SrAl2S4 in Fddd; DFT (r2SCAN); volume per atom: 23.5 A^3/atom
La6Pt4Sn3 in I4/mcm, tetragonal; DFT (r2SCAN); volume per atom: 27.9 A^3/atom